{"compound": "LaAl2Ge2", "space_group": "P-3m1", "method": "AM05", "density of states within about 0.2 eV of the Fermi level [states/eV per atom]": 0.359}
{"compound": "CsCl-type CoAl", "system": "+2% [001] uniaxial strain", "method": "PBEsol", "density of states within about 0.2 eV of the Fermi level [states/eV per atom]": 0.421, "Drude plasma energy (mean over directions) [eV]": 4.033, "Drude plasma energy (in the basal plane) [eV]": 3.900, "Drude plasma energy (along c) [eV]": 4.286, "resistivity times mean free path, ρλ (mean over directions) [10⁻¹⁶ Ω m²]": 16.29, "resistivity times mean free path, ρλ (in the basal plane) [10⁻¹⁶ Ω m²]": 18.98}
{"compound": "Al3P2Sb", "space_group": "P3m1", "system": "with the lattice vectors of Al3P2As", "method": "PBEsol", "density of states within about 0.2 eV of the Fermi level [states/eV per atom]": 0.079}
{"compound": "HfIr3", "space_group": "Pm-3m", "method": "PBEsol", "density of states within about 0.2 eV of the Fermi level [states/eV per atom]": 0.680, "mean Fermi velocity [10⁵ m/s]": 5.067, "Drude plasma energy (mean over directions) [eV]": 6.019, "resistivity times mean free path, ρλ (mean over directions) [10⁻¹⁶ Ω m²]": 7.832}